When the reaction O-W(NtBu)2(NMe2)* + O3 → O-W(NtBu)2(NMeCH2-OOOH)* (oxidant's insertion; following O-H* + W(NtBu)2(NMe2)2 → O-W(NtBu)2(NMe2)* + HNMe2; the grafted W is bonded to one O of the surface) on hydroxylated α-cristobalite SiO₂(101) with 4.9 single silanols per nm² (1.63 nm² simulation cell) is calculated with RPBE//r2SCAN+rVV10 (remark: not checked against measurements; a higher saddle may lie on the way; a lower path may exist; an electron probably moves on adsorption; one determinant describes ozone poorly; the surface has already gained unpaired spins), the activation energy from the adsorbed state is -0.31 eV and the overall barrier height, largest energy difference between any state and a later, higher one is 0.47 eV.